Li₂ThPbSe₄ in P2/m, no. 10 by DFT-PBEsol (remark: without LO-TO splitting) → ω_max(Γ) 241 cm⁻¹
ZnGa₂SeSTe₂ in P1, no. 1, -3% biaxial strain in the (100) plane, other dimensions held by DFT (LDA) → strain energy 16.16 meV per atom, mean biaxial stress (tension positive) -3.674 GPa
NbTiGe in P-62m by MACE-MPA-0 (machine-learned potential) → V/N 16.3 Å3/atom
Cs2MoF5 in P4/mmm, -1.5% biaxial strain in the (001) plane by r²SCANh (remark: not the ground state) → theoretical E_gap 3.01 eV